Calculated properties

Re3Ir [Pm-3m], on the lattice of Mn3Ir by SevenNet-0 (machine-learned potential) => G_Hill 133.0 GPa, VRH Young's modulus 382.7 GPa, elastic stiffness coefficient c11 1109 GPa, elastic stiffness coefficient c12 993.9 GPa, elastic stiffness coefficient c44 230.1 GPa, ν_VRH 0.438
MgPb3S4 [R-3m] by DFT-PBEsol => ΔH_f -0.74 eV atom⁻¹
HfZr5C6 [C2/m], +2.25% biaxial strain in the (100) plane by DFT (LDA) => N(E) within ~0.4 eV of E_F 0.167 states/eV per atom
MnNi2InN [P4/mmm] by vdW-DF2 => N(E) within ~0.2 eV of E_F 0.701 states/eV per atom, spin polarization ratio near the Fermi energy -9.12 %, maximum local spin moment 2.420 Bohr magnetons
Sn2As2Te5 [P-3m1], -0.5% biaxial strain in the (0001) plane by r2SCANh (remark: doubtful) => theoretical VBM–CBM gap 0.43 eV
Ga2Al2NP3 [Cm] by DFT (r2SCAN) => theoretical VBM–CBM gap 0.69 eV
cesium uranyl chloride [C2/m], +4.5% biaxial strain in the (010) plane by M05 => theoretical VBM–CBM gap 5.07 eV
ordered Ga0.75Al0.25Se0.625S0.375 [P3m1] by PET-MAD-S 1.6+D3(BJ) (machine-learned potential) => cell volume per atom 23.3 Å³/atom
ordered CsMgZn3As1.5P1.5 [C2], C2 order with 73% unlike pairs by hybrid DFT (HSE06) => cell volume per atom 23.5 Å³/atom
Zr5As4 [P63/mcm], on the lattice of Zr5Sb4 by DFT-PBEsol => N(E) within ~0.4 eV of E_F 0.626 states/eV per atom
MgV2B6 [P6/mmm] by DFT (r2SCAN) => compression modulus 243 GPa
ordered PtSe0.125S0.875 [P1], +1.6% uniaxial strain along [010] by hybrid DFT (HSE06) => unit cell dimension a 6.402 Å, cell parameter along the b axis 6.587 Å, lattice constant c 6.610 Å, density ρ 11.10 g/cc, mean distance to the closest neighbouring atom 2.325 Å, distance from sulfur to the closest atom in its first coordination shell 2.303 Å